Calculated properties

At the r²SCAN+SOC level, a neutral tantalum antisite on the antimony site in tetragonal Ta5Sb4 (I4/m) (27-atom cell, Sb-rich) (remark: doubtful: it includes the strain energy of another functional's geometry) shows an E_f of 2.8 eV.

At the GGA-PBEsol level, the neutral arsenic vacancy (site 6 of 6) in monoclinic AlGaAs2 (Pm) (48-atom cell, from the pure elements) shows an E_f of 3.4 eV.

According to PET-OMAD-S (machine-learned potential), a neutral C vacancy in Zr5TaC2N4 (P-6m2) (48-atom cell, from the pure elements) has an E_f of 1.3 eV.

According to MACE-MPA-0 (machine-learned potential), the neutral zinc vacancy in hexagonal ZnCaSi (P63/mmc) (54-atom cell, from the pure elements) has an E_f of 1.5 eV.

According to HSE06 hybrid DFT, a neutral Sn-on-Ca antisite in Ca2MgPt4Sn3 (P-4m2) (30-atom cell, from the pure elements) (remark: doubtful: it includes the strain energy of another functional's geometry) has an E_f of 2.5 eV.

At the r²SCAN+D3(BJ) level, a neutral K vacancy in KTaO3 (Cmmm) (30-atom cell, from the pure elements) shows an E_f of 4.8 eV.

At the vdW-DF2 level, the neutral silicon vacancy (site 2 of 3) in tetragonal Ge2Si3 (I-4m2) (30-atom cell, Ge-rich) (remark: doubtful: it includes the strain energy of another functional's geometry) shows an E_f of 2.8 eV.

According to HSE06 hybrid DFT, a neutral In-on-P antisite (next to 1 Al and 3 In) in InAl3P3As (R3m) (32-atom cell, from the pure elements) (remark: doubtful: it includes the strain energy of another functional's geometry) has an E_f of 3.4 eV.

According to SevenNet-l3i5 (machine-learned potential), the neutral oxygen vacancy (site 7 of 9) in trigonal LuLa5O9 (P3m1) (45-atom cell, from the pure elements) has an E_f of 5.6 eV.

At the PBEsol+D3(BJ) level, the neutral cadmium vacancy (site 2 of 2) in tetragonal SnCd2GeAs4 (I-4) (32-atom cell, from the pure elements) (remark: doubtful: it includes the strain energy of another functional's geometry) shows an E_f of 2.2 eV.

According to HSE06 hybrid DFT, the neutral tellurium vacancy (next to 3 Mg and 1 Zn) in monoclinic Zn4MgS3Te2 (Cm) (30-atom cell, from the pure elements) (remark: doubtful: it includes the strain energy of another functional's geometry) has an E_f of 2.0 eV.

According to r²SCAN+SOC, the neutral zirconium vacancy (site 3 of 3) in trigonal Zr3HfSb2As2 (P3m1) (32-atom cell, from the pure elements) (remark: doubtful: it includes the strain energy of another functional's geometry) has an E_f of 2.8 eV.